Simulation summary

Task: estimate the DFT (r2SCAN) result for Mg₅Pd₃Zn (P6₃/mcm).
Answer: width of the hyperbolic frequency range 0.00 eV and average interband dielectric loss factor ε″ over the 800–2500 nm band 41

Task: estimate the DFT (r2SCAN) result for N₄YZr₄ (I4/m).
Answer: width of the hyperbolic frequency range 0.00 eV and average interband dielectric loss factor ε″ over the 800–2500 nm band 39

Q: What does DFT (r2SCAN) give for ZrAuAl (P-6m2)?
A: The width of the hyperbolic frequency range is 0.00 eV and the average interband dielectric loss factor ε″ over the 800–2500 nm band is 16.

Task: estimate the DFT (r2SCAN) result for LaAl (Cmcm).
Answer: width of the hyperbolic frequency range 0.00 eV and average interband dielectric loss factor ε″ over the 800–2500 nm band 46